Computed values

Compound; Case; Theory; Remark; ΔEVB at K (two highest valence bands) [meV]; Mean on-site electrostatic potential of the top layer with respect to that of the bottom layer [mV]
AbA–BcB stacking of bilayer MoSSe with its S-Mo-Se sheets in S-to-S contact; at +4% biaxial strain, sites lettered from the bottom, anions in capitals; rev-vdW-DF2 with spin-orbit coupling; not checked against measurements; 89; -84.1